DFT results

lead selenide (100) (Fm-3m)/manganese dioxide (100) (P42/mnm) by r2SCAN+rVV10 → interfacial work of separation 0.953 J m-2, shortest distance across the interface 2.31 Å, interface dipole potential -2.36 eV
sodium telluride (110) (Fm-3m)/IGZO (11-20) (R3m) by r2SCAN+rVV10 → interfacial work of separation 0.758 J m-2, shortest distance across the interface 2.21 Å, interface dipole potential -0.668 eV
CoGa3 (111) (P42/mnm)/titanium disulfide (0001) (P-3m1) by r2SCAN+rVV10 (remark: this method failed a lab check: work of separation) → interfacial work of separation 1.01 J m-2
TiIr3 (110) (Pm-3m)/yttrium oxide (110) (Ia-3) by r2SCAN+rVV10 (remark: this method failed a lab check: work of separation) → interfacial work of separation 2.28 J m-2
sodium sulfide (110) (Fm-3m)/sodium telluride (110) (Fm-3m), fit 3 by r2SCAN+rVV10 → interfacial work of separation 0.394 J m-2, shortest distance across the interface 2.74 Å, interface dipole potential -0.0804 eV
zinc fluoride (100) (P42/mnm)/lithium zinc phosphide (110) (F-43m) by r2SCAN+rVV10 → interfacial work of separation 1.60 J m-2, shortest distance across the interface 1.77 Å, interface dipole potential 0.965 eV
gadolinium niobate (010) (C2/c)/titanium dioxide (100) (P42/mnm) by r2SCAN+rVV10 → interfacial work of separation 0.683 J m-2, shortest distance across the interface 1.92 Å, interface dipole potential -0.530 eV
baddeleyite-structured zirconia (001)/cobalt (0001) interface by r2SCAN+rVV10 (remark: this method failed a lab check: a work of adhesion's change between two substrates) → interfacial work of separation 1.58 J m-2, adhesion work (no more than twice the surface energy of the metal) 1.58 J m-2, Young's contact angle 112 °; vs observed: Co on ZrO2: work of adhesion = 1.26 J/m² (liquid metal, in Ar + H2, sessile drop contact angle)
silver (100) (Fm-3m)/barium sulfide (100) (Fm-3m) by r2SCAN+rVV10 (remark: this method failed a lab check: work of separation) → interfacial work of separation 0.696 J m-2
Mo-ended molybdenum monocarbide (0001)/chromium (110) interface by r2SCAN+rVV10 → interfacial work of separation 4.61 J m-2, adhesion work (no more than twice the surface energy of the metal) 4.61 J m-2, Young's contact angle 62.0 °, interface distance d_int 2.33 Å
Fm-3m Au(110) on Pnma GdScO3(001) by r2SCAN+rVV10 (remark: this method failed a lab check: work of separation) → interfacial work of separation 1.21 J m-2
strontium fluoride (110) (Fm-3m)/scandium(III) telluride (001) (Fddd) by r2SCAN+rVV10 → interfacial work of separation 0.628 J m-2, shortest distance across the interface 1.95 Å, interface dipole potential -2.57 eV
tin dioxide (100) (P42/mnm)/barium orthovanadate (01-12) (R-3m) by r2SCAN+rVV10 → interfacial work of separation 1.00 J m-2, shortest distance across the interface 2.01 Å, interface dipole potential 1.51 eV
tin dioxide (100) (P42/mnm)/Ga2AsP (100) (P-4m2) [zincblende (110)], fit 2 by r2SCAN+rVV10 → interfacial work of separation 1.06 J m-2, shortest distance across the interface 1.68 Å, interface dipole potential 0.519 eV
silver (110) (Fm-3m)/cobalt aluminide (110) (Pm-3m), fit 2 by r2SCAN+rVV10 → interfacial work of separation 2.48 J m-2, shortest distance across the interface 2.57 Å, junction contact potential -0.713 eV
strontium oxide (100) (Fm-3m)/cadmium telluride (110) (F-43m) by r2SCAN+rVV10 → interfacial work of separation 0.386 J m-2, shortest distance across the interface 2.22 Å, interface dipole potential -1.67 eV
hafnium oxide (11-1) (P21/c)/Ca4Sb2O (001) (I4/mmm) by r2SCAN+rVV10 → interfacial work of separation 0.737 J m-2, shortest distance across the interface 2.29 Å, interface dipole potential -0.340 eV
Ti2GaC (0001) (P63/mmc)/magnesium oxide (100) (Fm-3m) by r2SCAN+rVV10 (remark: this method failed a lab check: work of separation) → interfacial work of separation 0.791 J m-2
zinc phosphide (101) (P42/nmc)/aluminum fluoride (0001) (R-3c) by r2SCAN+rVV10 → interfacial work of separation 0.319 J m-2, shortest distance across the interface 2.20 Å, interface dipole potential -1.11 eV
magnesium fluoride (110) (P42/mnm)/zinc fluoride (110) (P42/mnm) by r2SCAN+rVV10 → interfacial work of separation 1.62 J m-2, shortest distance across the interface 1.96 Å, interface dipole potential -0.156 eV
zirconium monosilicide (001) (Cmcm)/aluminum nitride (10-10) (P63mc) by r2SCAN+rVV10 (remark: this method failed a lab check: work of separation) → interfacial work of separation 2.79 J m-2
I4/mmm In(110) on P2/c ScNbO4(110), fit 2 by r2SCAN+rVV10 (remark: this method failed a lab check: work of separation) → interfacial work of separation 0.393 J m-2
zinc telluride (111)A (F-43m)/cesium peroxide (010) (Immm), fit 2 by r2SCAN+rVV10 → interfacial work of separation 0.677 J m-2, shortest distance across the interface 2.03 Å, interface dipole potential 2.26 eV
V(110) on LaAlO3(11−20) (rhombohedral perovskite structure) by r2SCAN+rVV10 (remark: this method failed a lab check: a work of adhesion's change between two substrates) → interfacial work of separation 2.37 J m-2, adhesion work (no more than twice the surface energy of the metal) 2.37 J m-2, Young's contact angle 101 °